DFT results

Task: estimate the r2SCAN+rVV10 result for SrCa2Cd2S5 (space group R3m).
Answer: net magnetic moment μ 0.00 μB/atom

Q: What does r²SCAN give for SrB2Se4 (space group P21/c)?
A: The modulus of rigidity (G) is 22 GPa and the elastic modulus (E) is 56 GPa.